Calculated properties

[ωB97M-V/SMD//B3LYP-D4] the first intermediate in the aqueous cleavage of the Al-As bond of Al(OH)2(H2O)-AsH2 (a cluster model of AlAs) by HF, 3 further explicit waters, etchant at 1 mol/L, a path on which the metal first binds the new group; at this point: with the bond whole and a new group other than water on the metal: WBI of the Al–As bond to the leaving group = 0.86, central Al atomic charge (IAO) = 1.35 e, q_IAO(leaving As) = -0.29 e, bond order (Wiberg) of the new Al–F linkage = 0.55